formula  symmetry  case  functional  volume change [%]
V₈Pd  I4/mmm  at 1.5 gigapascals  DFT (r2SCAN)  -0.743
SnSe₂ (tin diselenide)  R3̄m  at 4.5 gigapascals  r2SCAN+rVV10  -10.54
AlBNP  P3m1  at 10 gigapascals  DFT (r2SCAN)  -4.980
SiBr₄ (silicon tetrabromide)  I4̄2m  at 2 gigapascals  HSE06+D3  -20.61
AsSeCl  P3m1  at 1 gigapascals  HSE06+D3  -4.302
CsCaP  P4/nmm  at 8 gigapascals  DFT (r2SCAN)  -18.98
ordered In₀.₈Ga₀.₂As₀.₂Sb₀.₈  R3m  at 6 gigapascals  DFT (r2SCAN)  -9.588
Sc₂InN₃  I4/mmm  at 10 gigapascals  DFT (r2SCAN)  -4.404
LaAg2Al2  I4/mmm  at 3 GPa  DFT (r2SCAN)  -3.403
ordered Mg₀.₅Zn₀.₅Se  P4̄m2  at 3 gigapascals  DFT (r2SCAN)  -4.539
ordered Mg₀.₂₅Cd₀.₅Hg₀.₂₅Te  P4̄2m  at 3 gigapascals  hybrid DFT (HSE06)  -6.391
NaO (sodium peroxide)  P6₃/mmc  at 3 gigapascals  DFT (r2SCAN)  -5.190
ordered Sc₀.₂₅In₀.₂₅Ga₀.₅N  P3m1  at 4.5 gigapascals  DFT (r2SCAN)  -2.599
3R-tungsten disulfide  -  at 3 gigapascals  rev-vdW-DF2  -5.209
Cs2Ba2AsSb  P4mm  at 1 GPa  DFT (r2SCAN)  -6.279
SiGe4C  P3m1  at 6 GPa  DFT (r2SCAN)  -5.678
Mg₆ZnO₇  R3̄m  at 8 gigapascals  DFT (r2SCAN)  -4.134
AlB₂P₃  P3m1  at 5 gigapascals  DFT (PBEsol)  -4.026
Mg5ZnO6  P-6m2  at 8 GPa  DFT (r2SCAN)  -4.879
CdMg₂S₂Se  R3m  at 4 gigapascals  hybrid DFT (HSE06)  -6.185
4H-zinc sulfide  P6₃mc  at 5 gigapascals  DFT (r2SCAN)  -5.505
PbRuTeO₆  P312  at 2.5 gigapascals  hybrid DFT (HSE06)  -2.501
RuPb₂  I4/mcm  at 1.5 gigapascals  DFT (r2SCAN)  -1.415
ordered AlP₀.₅As₀.₅  P4̄m2  at 4 gigapascals  DFT (r2SCAN)  -4.278